## diamond cubic Si (Fd-3m), C on Si's site next to Sb on Si's site, charge 0, spin 1/2, about C3v symmetry, nucleus: Si with 4 Si at 2.36 Å, 8.08 Å from the atom with the most spin, mean of 3 alike
HSE06 results
remark: the isotropic part lacks core polarization
weakest principal silicon-29 hyperfine coupling: -19.3 MHz
middle principal silicon-29 HFC value by magnitude: -20.0 MHz
largest-magnitude principal value of the ²⁹Si hyperfine tensor: -23.2 MHz

## 4H-SiC, (V_Si–F_i) defect complex, 4H polytype, charge -2, spin 1/2, on the quasi-cubic site of Si, about Cs symmetry, nucleus: Si with 4 C at 1.86 to 1.89 Å, 4.55 Å from the atom with the most spin, mean of 2 alike
HSE06 results
remark: rough, as it's sensitive to the k-mesh; the isotropic part lacks core polarization
weakest principal silicon-29 hyperfine coupling: -0.61 MHz
middle principal silicon-29 HFC value by magnitude: -0.66 MHz
largest-magnitude principal value of the ²⁹Si hyperfine tensor: -5.67 MHz